First-principles data

Rb2VI4Br2 in C2/m / r2SCAN+U+rVV10 shifted to the HSE06 gap / n (λ = 589 nm, E at 36° to a) 1.29 / refractive index at 589 nm at 45° to the c axis 1.92 / nb(589 nm) 2.06
V3WIr6 in P2_1/m / r2SCAN meta-GGA / magnetic moment per atom 0.0 Bohr magnetons per atom